First-principles data

[PBE] Hf6Ta2TeSSe14, sheet: density of states N(E) averaged over approximately EF ± 0.4 eV = 0.304 states/eV per atom
[r2SCAN] orthorhombic hafnium zirconium molybdenum boride HfZr₂MoB₈ in Pmmm: density of states N(E) averaged over approximately EF ± 0.4 eV = 0.241 states/eV per atom
[PBE] (112̄0) hexagonal intermetallic HfAuGa surface in P6̄m2, 6.7 Å slab: density of states N(E) averaged over approximately EF ± 0.4 eV = 0.773 states/eV per atom
[PBEsol] trigonal copper hafnium phosphide Cu₂HfP₂ in P3̄m1: density of states N(E) averaged over approximately EF ± 0.4 eV = 0.150 states/eV per atom